Computed values

Q: What does r2SCAN give for In4AsN2P (space group Cm)?
A: The formation energy is -0.05 eV/atom.

Q: What does LDA give for GaAgS2 (space group P3m1)?
A: The formation energy is -0.48 eV/atom.
In experiments on GaAgS2 (I-42d), the formation enthalpy is -302.8 kJ/mol (298 K, EMF).

Q: What does r²SCAN+SOC give for HgAg2GeSe3Te (space group Cm) (remark: doubtful: it includes the strain energy of another functional's geometry)?
A: The formation energy is -0.22 eV/atom.

Task: estimate the r²SCAN+D3(BJ)-ATM result for Ca2AlNbO6 (space group Fm-3m).
Answer: formation energy -3.28 eV/atom

Task: estimate the LDA result for NbTaHf2C4 (space group I4/mmm) (remark: doubtful: it includes the strain energy of another functional's geometry).
Answer: formation energy -0.84 eV/atom

Q: What does RPA@PBEsol give for TaMoSe4 (space group P-6m2) (remark: doubtful: it includes the strain energy of another functional's geometry)?
A: The formation energy is -0.82 eV/atom.

Q: What does RPA@r²SCAN give for Bi2CuNi (space group P-3m1)?
A: The formation energy is -0.02 eV/atom.

Task: estimate the PET-MAD-S 1.6 (machine-learned potential) result for Rb2InBiBrCl5 (space group P1).
Answer: formation energy -1.58 eV/atom

Q: What does HSE06 give for Cd4SeTe3 (space group P3m1)?
A: The formation energy is -0.63 eV/atom.

Task: estimate the r2SCAN result for ZnNaP (space group P63/mmc).
Answer: formation energy -0.55 eV/atom

Task: estimate the HSE06 result for cubic WSrO3.
Answer: formation energy -2.31 eV/atom

Q: What does SevenNet-l3i5 (machine-learned potential) give for Pd3MoSe8 (space group R-3)?
A: The formation energy is -0.26 eV/atom.

Task: estimate the PET-OMat-S (machine-learned potential) result for Ru4TiY3 (space group P4/mmm).
Answer: formation energy -0.34 eV/atom

Q: What does rMS-RPBEl give for trigonal K2SiH6?
A: The formation energy is -0.13 eV/atom.

Q: What does r2SCAN give for Ta2WV2 (space group R-3m)?
A: The formation energy is 0.02 eV/atom.

Task: estimate the LDA result for LaAg2Al3 (space group P6/mmm).
Answer: formation energy -0.43 eV/atom

Q: What does PBEsol give for Hg2CdMgS4 (space group I-42m)?
A: The formation energy is -0.59 eV/atom.

Q: What does r²SCAN+rVV10 give for HgPdF6 (space group R-3)?
A: The formation energy is -1.56 eV/atom.

Task: estimate the HSE06 result for Mo2VNb (space group Imm2).
Answer: formation energy -0.11 eV/atom

Task: estimate the HSE06 result for Sn4CGe3 (space group P-4m2).
Answer: formation energy 0.41 eV/atom

Task: estimate the PET-OMat-S (machine-learned potential) result for Al8PAs6Sb (space group R3m).
Answer: formation energy -0.43 eV/atom

Q: What does HSE06 give for Tl2MgSiSe4 (space group I-42m)?
A: The formation energy is -0.75 eV/atom.

Q: What does WC give for RuBa2LiO6 (space group Fm-3m)?
A: The formation energy is -1.97 eV/atom.

Q: What does rSCAN give for ScLuCsF7 (space group Amm2) (remark: doubtful: it includes the strain energy of another functional's geometry)?
A: The formation energy is -4.09 eV/atom.

Q: What does LDA give for Al3NiMo2 (space group R-3m)?
A: The formation energy is -0.36 eV/atom.

Q: What does MACE-MPA-0 (machine-learned potential) give for Zn2SnMg2O5 (space group R3m)?
A: The formation energy is -1.91 eV/atom.

Q: What does HSE06 give for AlNiSc2 (space group P4/mmm)?
A: The formation energy is -0.52 eV/atom.

Q: What does LDA give for CuCeOS (space group P4/nmm) (remark: doubtful: it includes the strain energy of another functional's geometry)?
A: The formation energy is -2.14 eV/atom.

Q: What does r²SCAN+D3(BJ)-ATM give for CsKLi2ZrSe4 (space group P2) (remark: doubtful: it includes the strain energy of another functional's geometry)?
A: The formation energy is -1.52 eV/atom.

Task: estimate the LDA result for Mo2LaB2N (space group I4/mmm) (remark: doubtful: it includes the strain energy of another functional's geometry).
Answer: formation energy -0.64 eV/atom

Task: estimate the RPA@r²SCAN result for Nb2TaN (space group Cmmm).
Answer: formation energy -0.59 eV/atom

Task: estimate the RPA@r²SCAN result for LaCdSi2 (space group P-3m1).
Answer: formation energy -0.32 eV/atom